DFT results

Q: What does r²SCAN+rVV10 give for VAu3Te4 in No. 215?
A: The mean Bader basin volume (Au) is 27.0 Å³, the mean Bader basin volume (V) is 12.1 Å³ and the mean Bader basin volume (Te) is 35.6 Å³.

Task: estimate the r²SCAN result for AlCaGe in No. 187.
Answer: states at the Fermi level 0.33 per eV per atom

Task: estimate the r²SCAN+rVV10 result for Bi2AuSr4 in No. 166.
Answer: interband ε2 (3 eV) 14 and interband ε2 (5 eV) 4.4

Task: estimate the r²SCAN+rVV10 result for Ba6PTe2I3 in No. 12.
Answer: resistivity times mean free path along worst axis 41.7 ×10⁻¹⁶ Ω m²

Q: What does r²SCAN give for In3La5 in No. 140?
A: The electrons per atom (filled shells, In 5p) is 2.2 and the band centre from the Fermi level (filled shells, In 5p) is -1.16 eV.

Task: estimate the r²SCAN result for NpSc5N6 in No. 12.
Answer: formation energy -2.04 eV per atom

Task: estimate the r²SCAN result for PdMoHf4 in No. 123.
Answer: resistivity times mean free path along worst axis 16.7 ×10⁻¹⁶ Ω m²

Task: estimate the r²SCAN result for Sc2P in No. 129.
Answer: elastic constant (C11) 171 GPa, elastic constant (C12) 54.9 GPa, elastic constant (C13) 49.7 GPa, elastic constant (C33) 236 GPa, elastic constant (C44) 71.4 GPa and elastic constant (C66) 65.8 GPa

Q: What does r²SCAN give for ZrSc3K3S8 in No. 166?
A: The hole mass (in the ab plane) is 0.49 m_e and the hole mass (along c) is 13 m_e.

Q: What does r²SCAN give for IrRhMn2 in No. 139?
A: The states at the Fermi level per eV per atom of its element (Mn 3d) is 0.36, the states at the Fermi level per eV per atom of its element (Rh 4d) is 0.74 and the states at the Fermi level per eV per atom of its element (Ir 5d) is 0.79.

Q: What does HSE give for Cr5CuS8 in No. 216?
A: The calculated gap of one spin is 2.49 eV.

Task: estimate the r²SCAN result for Cu3YBa2O6F in No. 47.
Answer: distance to the next valence band of its spin 0.00 eV